Computed values

## the reaction CH2C(CH)OH* → CH2C(CH)O* + H* on Ru(10-15)
optB88-vdW//rev-vdW-DF2 results
remark: not checked against measurements
reaction energy (each species adsorbed separately): -0.76 eV

## MoOF4_ads + AlH2_ads → MoOF3_ads + AlH2F_ads over Mo(110)
r²SCAN+rVV10//rev-vdW-DF2 results
remark: this method puts whole depositions too far uphill
reaction energy (each species adsorbed separately): -1.35 eV